Computed values

r2SCAN + transition-state theory predicts that interstitial fluorine in amorphous indium gallium zinc oxide (In:Ga:Zn = 1:4:1) (mean value over the sites) (remark: a learned potential made the glass; not checked against measurements; a lower hop is often missed; one hop doesn't show how mobile it is) has a log10 Γ for the lowest-barrier hop of F to another site, Γ in s⁻¹, q = -1, 100 °C of -1.8, a log10 Γ for the lowest-barrier hop of F to another site, Γ in s⁻¹, q = -1, 250 °C of 2.5 and a log10 Γ for the lowest-barrier hop of F to another site, Γ in s⁻¹, q = -1, 400 °C of 4.8.
rev-vdW-DF2 predicts that Al[CH3C(NCH3)2](C2H5)2 adsorbed at the Al-terminated (100) facet of RuAl (Me-amd: N,N'-dimethylacetamidinate) (remark: this method missed its lab check on binding energies) has an adsorption free energy in the harmonic approximation at 200 °C and 10 Pa of -0.17 eV and an adsorption free energy in the harmonic approximation at 300 °C and 10 Pa of 0.19 eV.
DLPNO-CCSD(T)/CBS//B3LYP-D4 plus ωB97M-V/SMD solvation gives the reaction SiF3(Ge(SiH3)3) + H2O = SiF3(OH) + GeH(SiH3)3 (aqueous, as written) (purely implicit solvation in pure water, undissociated molecules at 1 M) (remark: checked against only a few measurements) a reaction Gibbs energy ΔrG at 25 °C of -95.1 kJ mol⁻¹.
r2SCAN+rVV10 predicts that the band of the Si-O stretch of O bonded to two Al and Si (one mode per cell) at the reacting site after the step O-H* + O-SiMe2(NMe2)* → (O)2SiMe2* + HNMe2 (earlier: SiMe2(NMe2)2 binds at O-H and loses NMe2 as HNMe2) on hydroxylated α-Al2O3(0001), with 15.3 bridging OH per nm² (1.4 nm² cell) (remark: the product may have lower forms) has a d_avg of the bonds involved in the stretching mode of 1.648 Å, a Cartesian interatomic force constant along the bond of 22.4 eV/Å² and a relative contribution of the named vibration to the band of 59 %.
r2SCAN+rVV10//rev-vdW-DF2 predicts that the reaction Ru(EtCp)(dmpd)* → Ru(CH3C(CH2)CHC(CH2)CH2)(EtCp)* + H* on Ru(10-15) precovered with 5.9 CO per nm² (1.69 nm² cell, dmpd: 2,4-dimethylpentadienyl) (remark: the same calculation in rev-vdW-DF2 missed its lab check on clean surfaces' barriers) has a reaction barrier measured from the adsorbed reactant of 0.68 eV.
RPBE-D3//r2SCAN+rVV10 gives NH2 on AlN(0001) where there are three F to every four outermost Al atoms (undissociated, 1.00 molecules/nm²) (remark: not checked against measurements; the slab has an unscreened polarization field; a bond of the surface opens) a ΔE_ads (negative means binding) of -2.12 eV.
transition-state theory with Eckart tunneling on r2SCAN-D4//ωB97X-D3(BJ) predicts that the gas-phase oxidative addition of CH4 to RhH(PF3)3 to form RhH2(CH3)(PF3)3 (remark: the same calculation in ωB97M-V missed its lab check on rates; may be far slower at low pressure) has a log₁₀[k∞(100 °C)/(cm³ molec⁻¹ s⁻¹)] of -23.1, a log₁₀[k∞(200 °C)/(cm³ molec⁻¹ s⁻¹)] of -20.9, a log₁₀[k∞(300 °C)/(cm³ molec⁻¹ s⁻¹)] of -19.4 and a log₁₀[k∞(400 °C)/(cm³ molec⁻¹ s⁻¹)] of -18.4.
rev-vdW-DF2 with HSE06 band edges predicts that Mg on Ge's site in Ge4SeS3 [P-1] (an ordered alloy, on the 2i site with 3 S neighbours at a mean 2.44 Å, with the pure elements as reservoirs) (remark: not checked against measurements) has an E_form (EF at midgap) of -1.50 eV and a thermodynamically stable charge state at EF = E_VBM + Eg/2 of 0.00 e.
DD-PBE0 on r2SCAN geometries gives Ge interstitial in a-Si4O5N2 (net charge +2, Fermi energy at midgap, cell average over ground-state sites) (remark: not checked against measurements; a learned potential made the glass) a solution energy relative to a free germanium atom of -1.35 eV.
DFT (r2SCAN) gives the recoil ejection of I from the surface of I-substituted H:Si(100)-(2×1) (3.4 I/nm² replacing H, originally one H per dimer atom) (I recoil perpendicular to and away from the surface, outermost site, 1 I–Si surface bond, cell area 1.18 nm², 0 K) a r(I–Si) of the bond to the substrate prior to the kick of 2.47 Å and a net atomic charge from Bader analysis of the I atom about to be kicked of -0.52 e.
DFT (r2SCAN) gives a platinum substitutional on hafnium (PtHf) in zircon-type HfSiO4 a r_min(Pt–O), charge state q = +1 of 1.99 Å, an off-centre displacement of the Pt atom at charge +1 of 0.43 Å, a r_min(Pt–O), charge state q = 0 of 1.99 Å, an off-centre displacement of the Pt atom at charge 0 of 0.45 Å, a r_min(Pt–O), charge state q = -1 of 2.04 Å and an off-centre displacement of the Pt atom at charge -1 of 0.36 Å.
LAK on r2SCAN geometries gives an O atom (bonded to 3 Ga; 1.74 Å from the defect) at interstitial H (charge +1; as a hydroxyl; nearest metals Zn at 2.4 Å, Ga at 2.5 Å, Ga at 2.8 Å, Ga at 2.8 Å and Ga at 2.9 Å) in amorphous Ga-Zn oxide (Ga:Zn = 2:1) (remark: such values missed their lab check; a learned potential made the glass; includes a lasting rearrangement of the glass) a ¹⁷O C_Q of 3.92 MHz.